C5N4 [R3c], under biaxial strain of +3% in the (11-20) plane by HSE12 -> strong optical absorption onset E_onset at 10 μm⁻¹ 8.407 eV, optical reflectance for 589 nm light 5.576 %, real part of the complex refractive index at 589 nm 1.618, imaginary refractive index (589 nm) 0.000, real part of the complex refractive index at 193 nm 1.846, imaginary refractive index (193 nm) 0.000
ordered Al0.75Ga0.25PS3Se [P1] by Hartree-Fock -> strong optical absorption onset E_onset at 10 μm⁻¹ 10.40 eV, optical reflectance for 589 nm light 8.553 %, real part of the complex refractive index at 589 nm 1.827, imaginary refractive index (589 nm) 0.000, real part of the complex refractive index at 193 nm 1.976, imaginary refractive index (193 nm) 0.000
4H-SnS2 [P6_3mc] by r2SCAN+D3(BJ) -> strong optical absorption onset E_onset at 10 μm⁻¹ 2.748 eV, optical reflectance for 589 nm light 25.51 %, real part of the complex refractive index at 589 nm 3.041, imaginary refractive index (589 nm) 0.024, real part of the complex refractive index at 193 nm 2.490, imaginary refractive index (193 nm) 2.379; vs lab value: SnS2 (CdI2 type, P-3m1): refractive index = 2.72 (single crystal, at 2100 nm, in the basal plane, 300 K, reflectivity)
Sr2FeAsO6 [I4/m], spins alternating (101) planes by hybrid DFT (HSE06) -> strong optical absorption onset E_onset at 10 μm⁻¹ 4.089 eV, optical reflectance for 589 nm light 15.78 %, real part of the complex refractive index at 589 nm 2.318, imaginary refractive index (589 nm) 0.000, real part of the complex refractive index at 193 nm 1.715, imaginary refractive index (193 nm) 0.827
AgRbC2 [P4_2/mmc] by HSE12s -> strong optical absorption onset E_onset at 10 μm⁻¹ 4.156 eV, optical reflectance for 589 nm light 8.968 %, real part of the complex refractive index at 589 nm 1.855, imaginary refractive index (589 nm) 0.000, real part of the complex refractive index at 193 nm 1.377, imaginary refractive index (193 nm) 0.676
SnCaN2 [P4/nmm], lattice parameters set to CaZrN2 values by DFT (r2SCAN) -> strong optical absorption onset E_onset at 10 μm⁻¹ 2.790 eV, optical reflectance for 589 nm light 21.55 %, real part of the complex refractive index at 589 nm 2.720, imaginary refractive index (589 nm) 0.172, real part of the complex refractive index at 193 nm 2.128, imaginary refractive index (193 nm) 1.411
Cu3La3Sb4 [I-43d] by hybrid DFT (HSE06) -> strong optical absorption onset E_onset at 10 μm⁻¹ 1.391 eV, optical reflectance for 589 nm light 52.52 %, real part of the complex refractive index at 589 nm 4.481, imaginary refractive index (589 nm) 2.777, real part of the complex refractive index at 193 nm 1.201, imaginary refractive index (193 nm) 2.248
YSc3AlN5 [Imm2] by evGW0@PBEsol -> strong optical absorption onset E_onset at 10 μm⁻¹ 2.452 eV, optical reflectance for 589 nm light 27.01 %, real part of the complex refractive index at 589 nm 3.153, imaginary refractive index (589 nm) 0.177, real part of the complex refractive index at 193 nm 2.566, imaginary refractive index (193 nm) 1.385
TiMgSi2O7 [C2] by SCAN+rVV10 -> strong optical absorption onset E_onset at 10 μm⁻¹ 3.981 eV, optical reflectance for 589 nm light 10.52 %, real part of the complex refractive index at 589 nm 1.960, imaginary refractive index (589 nm) 0.000, real part of the complex refractive index at 193 nm 2.070, imaginary refractive index (193 nm) 0.501
ScBiO4 [Cmmm], -0.5% biaxial strain in the (010) plane by evGW0@r2SCAN -> strong optical absorption onset E_onset at 10 μm⁻¹ 3.591 eV, optical reflectance for 589 nm light 14.27 %, real part of the complex refractive index at 589 nm 2.214, imaginary refractive index (589 nm) 0.000, real part of the complex refractive index at 193 nm 2.184, imaginary refractive index (193 nm) 0.490
Pb2BaTe3 [P-3m1], under biaxial strain of -1% in the (0001) plane by hybrid DFT (HSE06) -> strong optical absorption onset E_onset at 10 μm⁻¹ 2.434 eV, optical reflectance for 589 nm light 37.54 %, real part of the complex refractive index at 589 nm 4.162, imaginary refractive index (589 nm) 0.078, real part of the complex refractive index at 193 nm 0.934, imaginary refractive index (193 nm) 1.369
PbN3Br [P2_1/m], lattice parameters set to PbN3Cl values by MS1 -> strong optical absorption onset E_onset at 10 μm⁻¹ 3.190 eV, optical reflectance for 589 nm light 21.00 %, real part of the complex refractive index at 589 nm 2.692, imaginary refractive index (589 nm) 0.000, real part of the complex refractive index at 193 nm 1.581, imaginary refractive index (193 nm) 1.774
YNaK2Cl6 [R-3], under biaxial strain of +1.5% in the (0001) plane by DFT (PBEsol) -> strong optical absorption onset E_onset at 10 μm⁻¹ 5.372 eV, optical reflectance for 589 nm light 7.728 %, real part of the complex refractive index at 589 nm 1.770, imaginary refractive index (589 nm) 0.000, real part of the complex refractive index at 193 nm 1.526, imaginary refractive index (193 nm) 0.419
Al2IrCoBe8 [P-4m2], at 3 GPa by hybrid DFT (HSE06) -> strong optical absorption onset E_onset at 10 μm⁻¹ 1.454 eV, optical reflectance for 589 nm light 43.70 %, real part of the complex refractive index at 589 nm 4.564, imaginary refractive index (589 nm) 1.210, real part of the complex refractive index at 193 nm 2.398, imaginary refractive index (193 nm) 2.506
α-Mg2C3, at 6 GPa by hybrid DFT (HSE06) -> strong optical absorption onset E_onset at 10 μm⁻¹ 3.887 eV, optical reflectance for 589 nm light 17.55 %, real part of the complex refractive index at 589 nm 2.442, imaginary refractive index (589 nm) 0.000, real part of the complex refractive index at 193 nm 1.668, imaginary refractive index (193 nm) 1.602
ordered MgTiIrIn0.5Al0.5 [P-4m2] by DFT (r2SCAN) -> strong optical absorption onset E_onset at 10 μm⁻¹ 1.502 eV, optical reflectance for 589 nm light 58.35 %, real part of the complex refractive index at 589 nm 5.535, imaginary refractive index (589 nm) 3.232, real part of the complex refractive index at 193 nm 1.545, imaginary refractive index (193 nm) 2.157
GaCl3 [P-1], at 8 GPa by rev-vdW-DF2 -> strong optical absorption onset E_onset at 10 μm⁻¹ 4.164 eV, optical reflectance for 589 nm light 14.40 %, real part of the complex refractive index at 589 nm 2.223, imaginary refractive index (589 nm) 0.000, real part of the complex refractive index at 193 nm 2.596, imaginary refractive index (193 nm) 0.480
Al2InAs3 [Cc] by HLE16 -> strong optical absorption onset E_onset at 10 μm⁻¹ 2.564 eV, optical reflectance for 589 nm light 29.48 %, real part of the complex refractive index at 589 nm 3.358, imaginary refractive index (589 nm) 0.239, real part of the complex refractive index at 193 nm 1.402, imaginary refractive index (193 nm) 2.554
PtRaCl6 [R-3m] by DFT-LDA -> strong optical absorption onset E_onset at 10 μm⁻¹ 2.377 eV, optical reflectance for 589 nm light 21.29 %, real part of the complex refractive index at 589 nm 2.704, imaginary refractive index (589 nm) 0.149, real part of the complex refractive index at 193 nm 2.026, imaginary refractive index (193 nm) 0.473
Sc2Y5LaO12 [P1], at 6 GPa by DFT (PBEsol) -> strong optical absorption onset E_onset at 10 μm⁻¹ 4.910 eV, optical reflectance for 589 nm light 13.53 %, real part of the complex refractive index at 589 nm 2.164, imaginary refractive index (589 nm) 0.000, real part of the complex refractive index at 193 nm 2.595, imaginary refractive index (193 nm) 1.133
tetragonal YNbO4 [I41/a], +1% biaxial strain in the (001) plane by hybrid DFT (HSE06) -> strong optical absorption onset E_onset at 10 μm⁻¹ 5.771 eV, optical reflectance for 589 nm light 12.67 %, real part of the complex refractive index at 589 nm 2.105, imaginary refractive index (589 nm) 0.000, real part of the complex refractive index at 193 nm 2.894, imaginary refractive index (193 nm) 0.864
PbGe3Te4 [R3m], at 1 GPa by DFT (r2SCAN) -> strong optical absorption onset E_onset at 10 μm⁻¹ 1.142 eV, optical reflectance for 589 nm light 57.45 %, real part of the complex refractive index at 589 nm 5.150, imaginary refractive index (589 nm) 3.255, real part of the complex refractive index at 193 nm 0.921, imaginary refractive index (193 nm) 1.952
MgSn2O3 [Pmn2_1] by DFT (r2SCAN) -> strong optical absorption onset E_onset at 10 μm⁻¹ 2.083 eV, optical reflectance for 589 nm light 25.24 %, real part of the complex refractive index at 589 nm 2.924, imaginary refractive index (589 nm) 0.497, real part of the complex refractive index at 193 nm 1.742, imaginary refractive index (193 nm) 1.008
SiS2 [P-3m1], lattice parameters set to SiSe2 values by HSE06+D3(BJ) -> strong optical absorption onset E_onset at 10 μm⁻¹ 4.114 eV, optical reflectance for 589 nm light 20.06 %, real part of the complex refractive index at 589 nm 2.623, imaginary refractive index (589 nm) 0.000, real part of the complex refractive index at 193 nm 3.520, imaginary refractive index (193 nm) 1.759
ZnPd3O6 [Cmmm], ε = -1.5% along [010], all other strain components zero by DFT (r2SCAN) -> strong optical absorption onset E_onset at 10 μm⁻¹ 1.537 eV, optical reflectance for 589 nm light 44.88 %, real part of the complex refractive index at 589 nm 4.129, imaginary refractive index (589 nm) 1.912, real part of the complex refractive index at 193 nm 1.514, imaginary refractive index (193 nm) 1.570
CsKCa2Sb2 [P4mm], on the lattice of CsKCa2Bi2 by hybrid DFT (HSE06) -> strong optical absorption onset E_onset at 10 μm⁻¹ 2.585 eV, optical reflectance for 589 nm light 24.54 %, real part of the complex refractive index at 589 nm 2.963, imaginary refractive index (589 nm) 0.037, real part of the complex refractive index at 193 nm 0.870, imaginary refractive index (193 nm) 1.062
Pb2AlTaO6 [P4/mmm] by MS2 -> strong optical absorption onset E_onset at 10 μm⁻¹ 3.471 eV, optical reflectance for 589 nm light 21.98 %, real part of the complex refractive index at 589 nm 2.765, imaginary refractive index (589 nm) 0.010, real part of the complex refractive index at 193 nm 2.144, imaginary refractive index (193 nm) 2.123
Zn4HfGeO8 [C2/m] by DFT (PBEsol) -> strong optical absorption onset E_onset at 10 μm⁻¹ 3.904 eV, optical reflectance for 589 nm light 15.45 %, real part of the complex refractive index at 589 nm 2.295, imaginary refractive index (589 nm) 0.031, real part of the complex refractive index at 193 nm 2.116, imaginary refractive index (193 nm) 0.854
AlNa2H5 [P4/mmm], under biaxial strain of +1.2% in the (110) plane by r2SCAN+rVV10 -> strong optical absorption onset E_onset at 10 μm⁻¹ 5.305 eV, optical reflectance for 589 nm light 7.747 %, real part of the complex refractive index at 589 nm 1.771, imaginary refractive index (589 nm) 0.000, real part of the complex refractive index at 193 nm 2.531, imaginary refractive index (193 nm) 0.818
InAl3Se4 [P63mc], on the lattice of InAl3Te4 by B1WC -> strong optical absorption onset E_onset at 10 μm⁻¹ 2.954 eV, optical reflectance for 589 nm light 20.07 %, real part of the complex refractive index at 589 nm 2.619, imaginary refractive index (589 nm) 0.098, real part of the complex refractive index at 193 nm 1.705, imaginary refractive index (193 nm) 1.863
CaSbO3 [R-3], +4.5% shear strain between [11-20] and [0001] by hybrid DFT (HSE06) (remark: doubtful: the result may have an error that comes from the set-up or the analysis) -> strong optical absorption onset E_onset at 10 μm⁻¹ 3.164 eV
Al4Ga2P5As [P3m1], (0001) biaxial strain, ε∥ = -4.5%, ε⊥ = 0 by DFT (PBEsol) -> strong optical absorption onset E_onset at 10 μm⁻¹ 3.153 eV, optical reflectance for 589 nm light 30.95 %, real part of the complex refractive index at 589 nm 3.508, imaginary refractive index (589 nm) 0.012, real part of the complex refractive index at 193 nm 1.369, imaginary refractive index (193 nm) 2.934